DFT results

Au2InGa2 (P63/mmc), (0001) surface, 6.6 Å film | DFT (PBE) | WF 4.1 eV
Ge2W(100) slab (I4/mmm, no. 139), d_slab = 6.7 Å | r2SCAN+rVV10 | WF 5.0 eV
AgAsFe(001) slab (P4/nmm, no. 129), d_slab = 6.1 Å | DFT-LDA (remark: doubtful) | WF 3.9 eV
Ge2IrNiRu2(001) slab (P-4m2, no. 115), d_slab = 12.5 Å | DFT (PBE) | WF 4.6 eV
Fe(001) slab (Fm-3m, no. 225), d_slab = 13.6 Å | DFT-LDA (remark: doubtful) | WF 5.3 eV; vs experimental value: Fe (Im-3m): work function = 4.4 eV ((001) face, approximate value)
STeTi, sheet, +3% in-plane biaxial strain | DFT (PBE) (remark: doubtful) | WF 4.9 eV
CMoW(11-20) slab (R3m, no. 160), d_slab = 7.5 Å | DFT (PBE) | WF 4.1 eV
OZn, (110) film, ≈9 Å thick, Zn → Ni substitution at the outermost Zn sites | DFT (PBEsol) | WF 5.5 eV
CdHgNaSc(110) slab (P4mm, no. 99), d_slab = 7.4 Å | revPBE | WF 2.4 eV
ordered PtGe0.5Si0.5(100) slab (Pmn21, no. 31), d_slab = 3.7 Å | DFT (PBEsol) | WF 4.9 eV
B2FeNi, (010) film, with a thickness of about 9 Å, orientation given in the ordered crystal's own axes | DFT-LDA | WF 5.4 eV
CaGeHNi(100) slab (P4/nmm, no. 129), d_slab = 3.9 Å | DFT (PBEsol) | WF 3.9 eV
ordered Ba0.5Sr0.5Si2(110) slab (C2221, no. 20), d_slab = 20.0 Å | RPBE | WF 3.2 eV
PtSn4-type IrSn4(001) slab, d_slab = 6.3 Å | DFT (PBEsol) | WF 4.2 eV
γ-Ni(111) slab, d_slab = 9.9 Å | DFT-LDA | WF 5.5 eV; vs experimental value: work function = 5.3 eV ((111) face)
ordered Zr0.5Ti0.5Te2 (P2/m, no. 10), sheet, 2-layer-thick film | vdW-DF-cx | WF 4.9 eV
AgMgTiTl(110) slab (F-43m, no. 216), d_slab = 12.0 Å | RPBE | WF 4.0 eV
AuNaPb(110) slab (Fmmm, no. 69), d_slab = 7.3 Å | optB88-vdW | WF 3.6 eV
ClFe2P, sheet | DFT (PBEsol) (remark: doubtful) | WF 5.5 eV
GeSiTi(001) slab (C2/c, no. 15), d_slab = 10.8 Å | DFT (PBEsol) | WF 4.0 eV
C11b Cr2Al (I4/mmm), (100) surface, 5.8 Å film | DFT (PBEsol) (remark: doubtful) | WF 4.1 eV
C3N3NbTa5(010) slab (Amm2, no. 38), d_slab = 4.5 Å | DFT (PBEsol) | WF 4.5 eV
Li2AgAl (F-43m), (110) surface, 6.6 Å film | DFT (PBEsol) | WF 3.8 eV
WC-type MoN (P-6m2), (11-20) surface, 7.1 Å film | DFT (PBEsol) | WF 4.4 eV; vs experimental value: MoN (phase not stated): work function = 5.33 eV (capacitor top electrode material)